| Formula | Space group | Theory | Result |
|---|---|---|---|
| Ti2Ba3O7 | #44 | DFT (PBEsol) | volume 14.1 Å^3/atom |
| MnCaSb2 | #129 | AM05 | calculated bandgap 0.00 eV |